We ran r2SCAN on rhombohedral AgRh2B (R-3m) and found that its CIE L* is 78, its CIELAB a* is 1, its CIE b* is 4 and its C* (CIELAB color) is 4.